A C atom (bonded to 2 H, and to O and 2 Hf of the surface) of intact adsorbed CH2 on a-HfO2 with OH coverage of 6.7 nm⁻² (adsorbed at an areal density of 0.84/nm²) was studied in r2SCAN ΔSCF on r2SCAN+rVV10 geometries (remark: not checked against measurements; one small patch, and a learned potential made the glass; at best metastable, as a reacted form is lower; a bond of the surface opens), where its core-level C 1s binding-energy shift (relative to C bonded to 4 H in gaseous CH4) equals -1.94 eV, its initial-state part of the C 1s shift (relative to C bonded to 4 H in gaseous CH4) equals 0.81 eV and its final-state (screening) part of the C 1s shift (relative to C bonded to 4 H in gaseous CH4) equals -2.75 eV.
A C atom (in C6H5CoO; bonded to H, 2 C and Co; one of 5 alike) of the adsorbed product of the step CoCp(CO)2 → Co(C5H5)(CO)* + CO* on clean (111) surface of aluminum (adsorbed at an areal density of 0.91/nm²) was studied in RPBE ΔSCF on r2SCAN+rVV10 geometries (remark: not checked against measurements; the product may have lower forms; a charge-transfer final state, so the main line may lie higher), where its core-level C 1s binding-energy shift (relative to C bonded to H, 2 C and Co in gaseous CoCp(CO)2, after adding the adsorbate-free surface's work function) equals -1.92 eV.